Calculated properties

1. 4H-SiC, F–Sc complex (F_i–Sc_Si), 4H polytype, charge -1, spin 1/2, on the quasi-cubic site of Si, about C1 symmetry, nucleus: Si with 4 C at 1.81 to 1.88 Å, 1.81 Å from the atom with the most spin: DD-PBE0 on HSE06 geometries (remark: this charge is never the stable one) ∫(ρ↑ − ρ↓) dV over the atom's Voronoi cell 0.009 electrons
2. m-HfO2, substitutional Os on the Hf site (Os_Hf), charge 0, spin 1, about C1 symmetry, nucleus: Os with 6 O at 1.94 to 2.17 Å, part of the defect and with the most spin: HSE06 ∫(ρ↑ − ρ↓) dV over the atom's Voronoi cell 1.532 electrons, local s-channel spin population (PAW-sphere projection) 0.083 electrons, p-orbital spin population in the atom's PAW sphere 0.012 electrons, d contribution to the site's PAW-sphere spin magnetisation 1.512 electrons, Nf↑ − Nf↓ in the atom's PAW sphere -0.008 electrons
3. HfZrO4 (Pc, No. 7), W–La complex (W_Hf–La_Zr), polar orthorhombic phase, Hf and Zr in alternate (001) planes, charge -2, spin 3/2, about C1 symmetry, nucleus: O with 2 Zr at 2.01 to 2.14 Å and 1 W at 2.06 Å, 2.06 Å from the atom with the most spin: r²SCAN on HSE06 geometries ∫(ρ↑ − ρ↓) dV over the atom's Voronoi cell 0.112 electrons